Simulation summary

thermal atomic layer deposition of rhodium on Rh(111) from alternating pulses of Rh(hfac)(CO)₂ and HCHO, doses: 10 Pa for 2 s then 100 Pa for 10 s, with 5 s purges, hfac: hexafluoroacetylacetonate / a mean-field microkinetic model on rev-vdW-DF2 (worse than guessing on published processes) (remark: this model missed its lab check; the model has no sink for the precursor's carbon, so any that stays limits growth; no growth of Rh, with solid C favoured; that may be false, as this functional puts deposition too far uphill) / net Rh GPC at 200 °C 0.025 atoms/nm²